DFT results

EV93 gives a (110) slab of Cu2 S3 Si1 (Cmc21) (t_film = 5.4 Å) an electron affinity χ of 3.83 eV.
DFT-HSE06 predicts that a (100) slab of Se1 Zn1 (Pmmn) (t_film = 8.0 Å) has an electron affinity χ of 3.60 eV. Experimentally, Se1 Zn1 (F-43m) has an electron affinity of 3.9 eV.
HSEsol predicts that the (110) surface of ZrO2 (Pca21) (10.9 Å film) has an electron affinity χ of 1.51 eV. Experimentally, ZrO2 (phase not stated) has an electron affinity of 2.4 eV.
mBEEF predicts that a neutral Te vacancy in a sheet of AlGeTe3 (40-atom cell) has an electron affinity χ of 4.23 eV.
HISS+SOC gives the (001) surface of La2CrO6 (C2/c) (12.0 Å film) an electron affinity χ of 2.70 eV.
r2SCAN+D3(BJ) predicts that an atomically thin sheet of ordered GaTe0.5Se0.5 (P3m1) (thickness of 2 layers) (remark: doubtful) has an electron affinity χ of 3.66 eV.
DFT-PBEsol predicts that a (001) slab of Bi1 O3 Sc1 (P21/c) (t_film = 11.3 Å) has an electron affinity χ of 2.64 eV.
DFT-r2SCAN predicts that a (010) slab of Cd1 S3 Zn2 (Cc) (t_film = 5.9 Å) has an electron affinity χ of 3.51 eV.